Simulation summary

r²SCAN+rVV10 run on clean (100) surface of Cu, reaction Ti(NMe2)4 → Ti(NMe2)3* + NMe2* (dissociative adsorption), 1.01 nm² simulation cell (remark: crowded by its periodic images) finished: transition-state Bader charge of the reacting Cu atom = 0.09 e, transition-state Bader charge of the reacting Ti atom = 1.91 e, transition-state Bader charge of the reacting N atom = -1.15 e